First-principles data

Calculations on LaIr2SnSb (space group P4/nmm) with DFT-r2SCAN yield a real part of the dielectric function at 633 nm of 3.2 and an imaginary permittivity ε″ at 633 nm of 12. With DFT-r2SCAN, we obtain for Ce2Pt4BeSi3 (space group P-4m2, tetragonal) a Pt–Si nearest-neighbor distance of 2.41 Å, a Pt–Be nearest-neighbor distance of 2.42 Å and a Ce–Be nearest-neighbor distance of 3.16 Å. With DFT-r2SCAN, we obtain for HoWB4 (space group Pbam) (remark: 4f levels left out) a theoretical lowest direct bandgap of 0.43 eV, a theoretical Eg^SOC of 0.29 eV and a theoretical spin-orbit-corrected direct band-gap energy of 0.44 eV. With DFT-r2SCAN, we obtain for V4Ni2C (space group Fd-3m) an electronic DOS at the Fermi energy of 0.25 per eV per atom. Calculations on CaScSn2 (space group Amm2) with DFT-r2SCAN yield a plasma frequency of 3.29 eV, a r.m.s. Fermi speed of 3.97 ×10⁵ m/s, a λ × ρ0 of 19.2 ×10⁻¹⁶ Ω m², a ħω_p,min of 2.00 eV, a largest intraband plasma frequency of 4.52 eV and an electrical resistivity times electron mean free path (ρ·λ) for transport along the best axis of 10.4 ×10⁻¹⁶ Ω m². With r2SCAN+rVV10, we obtain for Ba2MgAsP (space group Cmc21) an energy spacing of the two uppermost valence bands of 0.08 eV. Calculations on V6NiRu (space group Pm-3, cubic) with DFT-r2SCAN yield an EFG tensor eigenvalue Vzz for V of -3.09 ×10²¹ V/m², a V-site field-gradient asymmetry parameter of 0.92, a V quadrupolar coupling magnitude of 3.89 MHz, a highest V NQR frequency of 0.758 MHz, an EFG tensor eigenvalue Vzz for Ni of 0.00 ×10²¹ V/m² and an EFG tensor eigenvalue Vzz for Ru of 0.00 ×10²¹ V/m². With DFT-r2SCAN, we obtain for VZnGa (space group P4/nmm, tetragonal) an imaginary dielectric function ε2 (interband only) at 0.5 eV of 28, an imaginary dielectric function ε2 (interband only) at 0.75 eV of 21, an imaginary dielectric function ε2 (interband only) at 1 eV of 25, an imaginary dielectric function ε2 (interband only) at 1.25 eV of 28, an imaginary dielectric function ε2 (interband only) at 1.5 eV of 36 and an imaginary dielectric function ε2 (interband only) at 2 eV of 33. With r2SCAN+U, we obtain for melilite-type Ba2MnSi2O7 a shear elastic modulus of 38.0 GPa, a modulus of elasticity of 99.6 GPa, a ν of 0.31, a mass density of 4.40 g cm⁻³, a bulk modulus of elasticity of 87.5 GPa and an elastic anisotropy index Aᵁ of 0.07. Calculations on CaPt6Ga4 (space group P-6m2, hexagonal) with DFT-r2SCAN yield a resistivity × MFP, worst axis of 26.5 ×10⁻¹⁶ Ω m². With DFT-r2SCAN, we obtain for Ca2ScSe3 (space group Fddd) an average Bader charge of Ca of 1.44 e, an average Bader charge of Sc of 1.68 e and an average Bader charge of Se of -1.52 e. Calculations on TiNi5Zn4 (space group P4/mmm, tetragonal) with DFT-r2SCAN yield a net magnetic moment μ of 0.00 μB per atom.